First-principles data

r²SCAN ΔSCF on r²SCAN+rVV10 geometries predicts that a C atom (in a molecule with no bond to the surface; bonded to 4 C) of intact adsorbed dicobalt hexacarbonyl tert-butylacetylene on amorphous SiO2 with 4.1 OH per nm² (coverage 0.69 per nm²) (remark: not checked against measurements; one small patch, and a learned potential made the glass; the surface is metastable, as it has a lower form) has a core-level C 1s binding-energy shift (relative to C bonded to 4 C in gaseous CCTBA) of -0.86 eV, an initial-state part of the C 1s shift (relative to C bonded to 4 C in gaseous CCTBA) of -0.22 eV and a final-state (screening) part of the C 1s shift (relative to C bonded to 4 C in gaseous CCTBA) of -0.64 eV.